Formula & Functional & Remark & Thermochemical threshold Eth(0 K) [eV] \\
\hline
gas-phase dissociative ionization e⁻ + SeH(NHtBu) → SeH⁺ + NHtBu + 2 e⁻ & B2GP-PLYP-D3(BJ)//ωB97X-D3(BJ) & not checked against measurements & 11.93 \\
gas-phase dissociative ionization e⁻ + SiMe3(NMe2) → SiMe3 + NMe2⁺ (rearranged) + 2 e⁻ & ωB97M-V//ωB97X-D3(BJ) & not checked against measurements & 9.89 \\